Calculated properties

wurtzite-stannite Ag2ZnGeS4 by PET-OMAD-S (machine-learned potential) => bulk modulus 66 GPa
Y2CuGa [Fm-3m], (110) surface, 9.9 Å film by LDA (remark: doubtful: it includes the strain energy of another functional's geometry) => surface energy 1.25 J/m²
Ni3AgAl4 [R3m, No. 160], (11-20) face, 4.1 Å thick by r2SCAN (remark: doubtful: the cells may differ in a second way, such as a distortion that only some of them made, so their differences needn't come from the stated change) => density of states within about 0.2 eV of the Fermi level 0.542 states/eV per atom, spin polarisation near the Fermi level -27.29 %, largest spin moment on one atom 0.909 μB
Au2Zn3Sn2 [P63/mmc, No. 194], Ga at the Sn position (GaSn), 1 in every 12 substituted by r2SCAN => density of states within about 0.4 eV of the Fermi level 0.301 states/eV per atom
La4YGa5 [P4/mmm, No. 123], (110) face, 10.3 Å thick by AM05 (remark: doubtful: it includes the strain energy of another functional's geometry) => surface energy 1.01 J/m²
Zr4Cu4Si3GeAs4 [I-42m, No. 121] by r2SCAN => density 6.848 g/cm³, mean distance to the nearest neighbour 2.591 Å, lattice constant a 5.180 Å, lattice constant c 19.44 Å, mean distance from Ge to its 8 nearest neighbours 2.715 Å, mean distance from Si to its 8 nearest neighbours 2.709 Å
Pd4Au3Sn2 [C2/m, No. 12], (010) face, 4.1 Å thick by HSE06 => computed band gap 0.00 eV
Ge3As2P [C2/m, No. 12] by r2SCAN+D3(BJ) => hole mass (harmonic mean over directions) 0.321 m_e
RbLiCl2 [P4/nmm], (100) surface, 11.8 Å film by r2SCAN => surface energy 0.22 J/m²
Y6GaTe5 [C2/m, No. 12], neutral vacancy on the Te sublattice (VTe) (site 2 of 3), 36-atom supercell, referenced to the pure elements by PET-OMAD-S (machine-learned potential) => defect formation energy 3.71 eV
Mg2Y3In [P-3m1, No. 164], Cd at the In position (CdIn), with 25% cadmium by PBEsol => density of states within about 0.4 eV of the Fermi level 0.901 states/eV per atom
Ta3Mn [P4/mmm], (110) surface, 8.8 Å film by HISS+SOC (remark: doubtful: it includes the strain energy of another functional's geometry) => surface energy 3.42 J/m²
scandium(III) sulfide [Fddd, No. 70] by r2SCAN => volume 21.4 Å³ per atom
Mn2FeGe [F-43m, No. 216], (110) face, 10.0 Å thick by PBEsol (remark: doubtful) => surface energy 2.65 J/m²
chalcopyrite CuBS2, Ti at the Cu position (TiCu), with 25% titanium by PBEsol (remark: doubtful: the moment doesn't fit the electron count, so bands are partly filled on this k-mesh) => net spin moment of the cell 2.629 μB, largest spin moment on one atom 1.357 μB
Ta5As2P3 [P-6m2, No. 187], Ge at the As position (GeAs), 1 in every 6 substituted by r2SCAN => lattice constant a 3.347 Å, lattice constant c 16.91 Å, mean distance from the doped site to its 6 nearest neighbours 2.622 Å, change in volume per atom 0.093 %
Ti2ZnSn [I4/mmm, No. 139] by PBEsol => lowest optical phonon at the zone centre (negative if imaginary) 153.0 cm⁻¹
NbCr2Se6, sheet by r2SCAN => work function 5.58 eV
TiMnRhCo [F-43m, No. 216], (110) face, 8.4 Å thick by BEEF-vdW (remark: doubtful: it includes the strain energy of another functional's geometry) => surface energy 2.01 J/m²
Hf5VC2N4 [P3m1, No. 156], neutral vacancy on the N sublattice (v_N) (site 3 of 4), 48-atom supercell, referenced to the pure elements by PBEsol (remark: doubtful: the cells may differ in a second way, such as a distortion that only some of them made, so their differences needn't come from the stated change) => defect formation energy 3.29 eV
Cd2STe [I-42d] by PBEsol => elastic constant C33 62.35 GPa, elastic constant C44 22.97 GPa, Poisson's ratio (Hill average) 0.360, longitudinal speed of sound in a polycrystal 3.606 km/s, transverse speed of sound in a polycrystal 1.685 km/s, elastic Debye temperature 183.6 K
Ti2FeRuAl4 [P-4m2, No. 115] by PBEsol+DMFT => largest lasting moment of a d shell in the paramagnet 0.106 μB, largest instantaneous moment of a d shell 1.744 μB
CaIn2Bi2 [P63/mmc, No. 194], (10-10) face, 8.0 Å thick by r2SCAN => mean distance to the nearest neighbour 3.094 Å, distance between the film's outermost nuclei 8.504 Å, shortest distance between two atoms 2.953 Å
RuFeCoGa [F-43m, No. 216], Zn at the Co position (ZnCo), with 12.5% zinc by PBEsol => density of states within about 0.4 eV of the Fermi level 0.645 states/eV per atom, spin polarisation near the Fermi level 6.61 %, net spin moment of the cell 34.53 μB, largest spin moment on one atom 2.822 μB